When a nearest-neighbor Li<sub>i</sub>–Lu<sub>Hf</sub> pair in monoclinic hafnium(IV) oxide (space group #14) is calculated with HSE06 (remark: some electrons of Lu_Hf–Li_i(-1) may be the host's own), the binding energy (positive if they attract) (Lu_Hf(-1) + Li_i(0) → Lu_Hf–Li_i(-1)) is 0.15 eV.